When ZrFe4Au in F-43m, No. 216 (under biaxial strain of -1.5% in the (001) plane, other dimensions fixed) is calculated with r2SCAN, the total magnetic moment per atom is 1.5 Bohr magnetons per atom.
We ran vdW-DF2 on LaMn2Sb2 in P-3m1, No. 164 and found that its total magnetic moment per atom is 0.0 Bohr magnetons per atom.
We ran MS-B86bl on CsCl-type CoSi in Pm-3m and found that its total magnetic moment per atom is 0.5 Bohr magnetons per atom.
When IrAu2 in I4/mmm, No. 139 is calculated with r2SCAN, the total magnetic moment per atom is 0.3 Bohr magnetons per atom.
We ran r2SCAN+D3(BJ) on TiVS4 in P2/m, No. 10 and found that its total magnetic moment per atom is 0.2 Bohr magnetons per atom.
When Ca4Fe in Pm-3m, No. 221 is calculated with r2SCAN, the total magnetic moment per atom is 0.5 Bohr magnetons per atom.
We ran HISS on D022 VPd3 (ε_biax = +2% in the (001) plane) (remark: doubtful: the cell isn't fully relaxed) and found that its total magnetic moment per atom is 0.7 Bohr magnetons per atom.
We ran WC on BaMnWO6 in P312 (-1% uniaxial strain along [11-20]) and found that its total magnetic moment per atom is 0.3 Bohr magnetons per atom.